Simulation summary

Formula, Method, Energy from the start [eV]
"Si: the Si(001) surface with 2 F and 1 Si added, structure fdf733", PBEsol, -0.05
"SiC: 4H-SiC with 2 N added and 3 C removed, in charge state +2, structure c98c02", PBEsol, -0.05
"BN: monolayer hexagonal BN with 1 C, 1 N and 1 H added, structure c034db", PBEsol, -0.90
"SiO2: α-quartz with 1 C and 3 N added, and 2 O removed, structure f84983", PBEsol, -0.11
"HfO2: monoclinic HfO2 with 1 C and 2 N added, and 2 O removed, structure 717642", PBEsol, -4.13
"C: diamond with 1 N, 2 Si and 1 H added, and 4 C removed, in charge state −1, structure 554f88", PBEsol, 1.21
"MgO: MgO with 2 B and 1 H added, and 2 Mg removed, in charge state +1, structure ad5ebd", PBEsol, -0.16
"Al2O3: the α-Al2O3(0001) surface with 2 F, 2 O and 2 H added, structure de1062", DFT-r2SCAN, -5.92
"MoS2: monolayer MoS2 with 2 C and 1 O added, and 2 S removed, structure 21f6d3", PBEsol, 0.77
"Ge: germanium with 1 F and 1 Ge added, in charge state +1, structure fe024a", PBEsol, -0.16
"GaN defect structure 328904 (atoms added: 2 Mg, 1 O and 2 H, atoms removed: 2 Ga and 1 N, charge: −1)", PBEsol, -2.27
"ZrO2: monoclinic ZrO2 with 2 Al and 1 Cl added, and 2 Zr removed, in charge state −1, structure d420bc", PBEsol, -1.58